Compound	Symmetry	Case	Theory	Remark	Result
4H-SiC	-	Mg_Si–Cᵢ pair, 4H polytype, charge -1, spin 1/2, on the quasi-cubic site of Si, about Cs symmetry, nucleus: C with 1 C at 1.27 Å, 2 Si at 1.79 to 1.95 Å and 1 Mg at 2.22 Å, part of the defect and with the most spin, mean of 2 alike	HSE06	-	smallest-magnitude principal value of the ¹³C hyperfine tensor 57.7 MHz; middle principal component of the carbon-13 HFC tensor (ordered by magnitude) 58.8 MHz; ¹³C hyperfine tensor eigenvalue with the largest absolute value 142 MHz; core-polarization correction to the ¹³C Fermi-contact hyperfine coupling -28.0 MHz
HfSiO₄	I4₁/amd	Bi_Si	HSE06	spin-orbit coupling matters here, and is left out; the host's gap may be too narrow; this method missed its lab check	(0/+1) level relative to the valence band maximum 2.65 eV; (0/+1) level's depth below the conduction band minimum 4.60 eV; (-1/0) level relative to the valence band maximum 3.07 eV; (-1/0) level's depth below the conduction band minimum 4.17 eV; (-3/-1) level relative to the valence band maximum 6.40 eV; (-3/-1) level's depth below the conduction band minimum 0.84 eV
monoclinic HfO2	P21/c	Sr on Hf's site next to Zr on Hf's site, charge -1, spin 1/2, about C1 symmetry	DD-PBE0 on HSE06 geometries	-	net unpaired spin on all hafnium atoms combined -0.03 electrons; net unpaired spin on all oxygen atoms combined 1.01 electrons; net unpaired spin on all strontium atoms combined 0.02 electrons; net unpaired spin on all zirconium atoms combined 0.00 electrons
beta-Ga₂O₃	C2/m	F_O–Zn_Ga pair, in its lowest form at each charge	DD-r²SCAN	the supercell may bias an open shell's anisotropy; not checked against measurements	formation energy shift per percent of tensile biaxial (001) strain, q = +1, at EF = EV -101 meV/%; strain derivative of the defect formation energy under uniaxial tension along [100], charge state +1, Fermi level at the VBM -35 meV/%